{"compound": "Li2SrBr4", "space_group": "C2/m", "method": "DFT-r2SCAN", "mean electron mass [m_e]": 0.38}